crystal & space group & theory & E above hull [meV/atom] & density ρ [g/cc] \\
\hline
RbNa2MnBr6 & P1 & r2SCAN+U+rVV10 & 99 & 3.59 \\